DFT results

| compound | symmetry | case | method | remark | energy per atom referenced to the R-3m structure [meV atom⁻¹] |
|---|---|---|---|---|---|
| PtTe | Fm-3m | - | PBEsol | doubtful: it includes the strain energy of another functional's geometry | 168.8 |
| AgAu | P-6m2 | - | SCAN | doubtful: it includes the strain energy of another functional's geometry | -21.02 |
| fcc silver | - | - | EAM (force field) | - | -0.80 |
| 6H-germanium carbide | - | initial space group P63mc, form 2 | TPSS | doubtful: it includes the strain energy of another functional's geometry | -110.1 |
| ordered Hf<sub>0.5</sub>Zr<sub>0.5</sub>O<sub>2</sub> | P2<sub>1</sub>/c | - | PBE | doubtful: it includes the strain energy of another functional's geometry | -45.82 |
| 4H-cadmium iodide | - | - | LDA (VWN) | doubtful: it includes the strain energy of another functional's geometry | -0.03 |
| SiSn | Pm-3m | - | PBEsol | doubtful: it includes the strain energy of another functional's geometry | 151.3 |
| 4H-silicon carbide | - | - | optB86b-vdW | doubtful: it includes the strain energy of another functional's geometry | -753.1 |
| Sb (antimony) | R-3m | initially P21/m | PBE | doubtful: it includes the strain energy of another functional's geometry | 51.37 |
| 1T-tungsten disulfide | - | - | AM05 | doubtful: it includes the strain energy of another functional's geometry | 6.96 |
| HfNbO4 | I41/a | - | AM05 | doubtful: it includes the strain energy of another functional's geometry | -5.57 |
| ordered Mg<sub>0.75</sub>Zn<sub>0.25</sub>O | Pm-3m | - | PET-OMat-S+D3(BJ) (machine-learned potential) | - | -3.09 |
| CdCl<sub>2</sub> (cadmium chloride) | Fm-3m | - | PET-MAD-S 1.6+D3(BJ) (machine-learned potential) | - | 214.8 |
| norsethite MgBaC<sub>2</sub>O<sub>6</sub> | R-3m | initial space group R32 | LDA | - | 0.00 |
| pyrite-type magnesium peroxide | - | - | PET-OMat-S (machine-learned potential) | - | -64.62 |
| beta-GaS | P63/mmc | - | PET-MAD-S 1.6 (machine-learned potential) | doubtful: it includes the strain energy of another functional's geometry | -3.16 |